Ni4MgP2 (space group R-3m, rhombohedral), (11-20) slab, 7.5 Å thick by LDA (remark: doubtful: it includes the strain energy of another functional's geometry) -> surface energy γ 1.80 J/m^2
RhIr2 (space group P4/mmm, tetragonal), (1 0 1) slab, 10.5 Å thick by rev-vdW-DF2 (remark: doubtful: it includes the strain energy of another functional's geometry) -> surface energy γ 3.08 J/m^2
Hf3P (space group I-4, tetragonal), (1 1 0) slab, 15.0 Å thick by MACE-MPA-0 (machine-learned potential) -> surface energy γ 1.75 J/m^2
Zr6MoAg (space group C2/m), (100) surface, 9.3 Å film by LDA (remark: doubtful: it includes the strain energy of another functional's geometry) -> surface energy γ 1.77 J/m^2
NiAs-type CoSb (space group P6_3/mmc, hexagonal), (11-20) slab, 3.8 Å thick by HISS (remark: doubtful: it includes the strain energy of another functional's geometry) -> surface energy γ 0.26 J/m^2
Cu2ScMg (space group Fm-3m, cubic), (1 1 0) slab, 8.9 Å thick by r2SCAN+D3(BJ) -> surface energy γ 1.64 J/m^2
NbTa4C4 (space group I4/m, tetragonal), (0 0 1) slab, 6.7 Å thick by HSE06 (remark: doubtful: it includes the strain energy of another functional's geometry) -> surface energy γ 1.96 J/m^2
WTa10 (space group C2/m, monoclinic), (0 0 1) slab, 6.2 Å thick by HSE06 (remark: doubtful: it includes the strain energy of another functional's geometry) -> surface energy γ 3.09 J/m^2
LaGa6 (space group P4/nbm), (101) surface, 9.4 Å film by HSE06 (remark: doubtful: it includes the strain energy of another functional's geometry) -> surface energy γ 0.95 J/m^2
Cd2MgS2Te (space group P3m1, trigonal), (11-20) slab, 10.6 Å thick by PBEsol+D3 (remark: doubtful: it includes the strain energy of another functional's geometry) -> surface energy γ 0.53 J/m^2
Ti2CaSrO6 (space group I-42m, tetragonal), (1 0 0) slab, 5.4 Å thick by rigid-ion Morse (force field) -> surface energy γ 1.34 J/m^2
TlFe2Se2 (space group I4/mmm, tetragonal), (1 0 0) slab, 7.2 Å thick by HSE06 (remark: doubtful: it includes the strain energy of another functional's geometry) -> surface energy γ 0.37 J/m^2
Zn2MgSrF8 (space group Cmmm, orthorhombic), (0 1 0) slab, 3.5 Å thick by vdW-DF (remark: doubtful: it includes the strain energy of another functional's geometry) -> surface energy γ 0.77 J/m^2
Mo4VTa5 (space group P4/mmm, tetragonal), (1 0 1) slab, 9.4 Å thick by r2SCAN -> surface energy γ 3.32 J/m^2
V2CGe (space group R3m, rhombohedral), (11-20) slab, 7.4 Å thick by PBEsol -> surface energy γ 2.75 J/m^2
Ni5PdFe6 (space group Cmmm, orthorhombic), (0 1 0) slab, 5.3 Å thick by r2SCAN -> surface energy γ 2.57 J/m^2